At the TM level, TiWS2Te2 (space group P3m1) (remark: doubtful: it includes the strain energy of another functional's geometry) shows a formation energy of -0.71 eV/atom.
According to hybrid DFT (HSE06), Pb5Sb2OTe (space group P4/mmm) has a formation energy of -0.22 eV/atom.
At the PET-OMat-S (machine-learned potential) level, Ti3Mo2Pt (space group P4/mmm) shows a formation energy of -0.41 eV/atom.
At the r2SCAN+rVV10 level, ordered Hg0.6Zn0.4Te (space group I-4m2) shows a formation energy of -0.29 eV/atom.
At the rSCAN level, Hf2CTe (space group R-3m) (remark: doubtful: it includes the strain energy of another functional's geometry) shows a formation energy of -0.92 eV/atom.
According to DFT (r2SCAN), Pd5GaSe (space group P4/mmm) has a formation energy of -0.39 eV/atom.
At the hybrid DFT (HSE06) level, BaSr2CaS4 (space group Cmmm) shows a formation energy of -2.28 eV/atom.
At the RPA@r2SCAN level, InSnSb (space group F-43m) shows a formation energy of 0.26 eV/atom.
At the vdW-DF level, ZrNbTiN3 (space group P-3m1) (remark: doubtful: it includes the strain energy of another functional's geometry) shows a formation energy of -1.66 eV/atom.
At the SCAN level, Sr4CdSnP2As2 (space group Pm) (remark: doubtful: it includes the strain energy of another functional's geometry) shows a formation energy of -0.96 eV/atom.
According to hybrid DFT (HSE06), ScCu2In3 (space group P6/mmm) has a formation energy of -0.04 eV/atom.
According to PET-OMat-S (machine-learned potential), PdAu2In (space group P4/mmm) has a formation energy of -0.29 eV/atom.
According to SevenNet-0 (machine-learned potential), K2FCl (space group R-3m) has a formation energy of -2.34 eV/atom.
According to hybrid DFT (HSE06), BaZnAg2Ga (space group I4mm) has a formation energy of -0.24 eV/atom.
According to DFT (PBEsol), Zr6AuP2 (space group P-62m) has a formation energy of -0.86 eV/atom.
At the PET-OMat-S (machine-learned potential) level, Mg4RhNi (space group I422) shows a formation energy of -0.28 eV/atom.
At the RPA@r2SCAN level, CaRhO6I (space group P312) shows a formation energy of -1.28 eV/atom.
According to rVV10, SnWMoS6 (space group Cm) has a formation energy of -0.59 eV/atom.
At the DFT (r2SCAN) level, SrCa2NP (space group P4/mmm) shows a formation energy of -1.13 eV/atom.
At the MACE-MPA-0 (machine-learned potential) level, Ga5AlAs2Sb4 (space group P3m1) shows a formation energy of -0.20 eV/atom.
According to rMS-RPBEl, KAlSe2O8 (space group C2/m) has a formation energy of -1.24 eV/atom.
According to PET-MAD-S 1.6 (machine-learned potential), HgZn3S3Te (space group P3m1) has a formation energy of -0.65 eV/atom.
At the optB86b-vdW level, CsRb3AuBr3 (space group Amm2) (remark: doubtful: it includes the strain energy of another functional's geometry) shows a formation energy of -1.57 eV/atom.
At the DFT (LDA) level, ordered Hg0.25Mg0.75Te (space group Amm2) shows a formation energy of -0.66 eV/atom.
At the DFT (r2SCAN) level, In3GaNAs3 (space group P3m1) shows a formation energy of -0.16 eV/atom.
According to optB88-vdW, Y2CuAl (space group P4/mmm) has a formation energy of -0.37 eV/atom.
According to PET-OMat-S (machine-learned potential), Zr2Pt2GaBi (space group I-42d) has a formation energy of -0.86 eV/atom.
At the SevenNet-l3i5 (machine-learned potential) level, In2Mg (space group I4/mcm) shows a formation energy of -0.03 eV/atom.
According to r2SCAN+D4, InBPAs (space group Pmm2) has a formation energy of 0.04 eV/atom.
At the DFT (r2SCAN) level, CsAlTe2 (space group Ama2) shows a formation energy of -0.99 eV/atom.
According to SevenNet-l3i5 (machine-learned potential), Pb2GeSSe2 (space group Imm2) has a formation energy of -0.42 eV/atom.
At the DFT (r2SCAN) level, AgAu5TaNbS8 (space group P-4m2) shows a formation energy of -0.44 eV/atom.